DFT results

Q: What does r²SCAN + harmonic transition-state theory give for H interstitial migration in molybdenum phosphide (MoP) (P-6m2, no. 187) (tunneling neglected, direction not specified) (remark: not checked against measurements)?
A: The diffusivity of deuterium relative to protium at 100 °C is 0.45, the diffusivity of deuterium relative to protium at 400 °C is 0.60 and the diffusivity of deuterium relative to protium at 800 °C is 0.66.

Task: estimate the r²SCAN + harmonic transition-state theory result for H migration by the interstitial mechanism in W (Pm-3n) (no tunneling) (remark: this method missed its lab check on activation energies).
Answer: diffusivity of deuterium relative to protium at 100 °C 0.82, diffusivity of deuterium relative to protium at 400 °C 0.77 and diffusivity of deuterium relative to protium at 800 °C 0.73

Task: estimate the r²SCAN + harmonic transition-state theory result for H migration by the interstitial mechanism in WN (Pm-3m) (no tunneling) (remark: not checked against measurements).
Answer: diffusivity of deuterium relative to protium at 100 °C 0.60, diffusivity of deuterium relative to protium at 400 °C 0.67 and diffusivity of deuterium relative to protium at 800 °C 0.69